First-principles data

HISS gives oxygen vacancy near the a-HfO₂/a-Al₂O₃ interface (0.5 Å from interface 2 in a-Al₂O₃, coordinated by 2 Al and 1 Hf) (remark: one site in one model; shallow levels aren't counted; a nearby site is lower; a lower state of another sort isn't counted; a lower structure may be missing) a stable charge with the Fermi level at the VBM of amorphous HfO2 of 2 e and a stable charge with the Fermi level at the CBM of amorphous HfO2 of -2 e.